With r2SCAN meta-GGA, we obtain for MnFe3SiN5 in Cc, No. 9 a mass per unit volume of 4.86 g/cm3, an E_compound − E_competing phases of 41 meV/atom and a crystal binding energy relative to isolated atoms of 5.04 eV/atom.